Ag substituting for Al at the Σ5 (310)[001] symmetric tilt grain boundary in L1_2-Al₃Sc, solute on the Al site 2.5 Å away from the interface plane, boundary area of 1.06 nm² per solute atom | r2SCAN meta-GGA (remark: not checked against measurements) | segregation energy from a substitutional site in bulk Al3Sc (negative if bound) -0.24 eV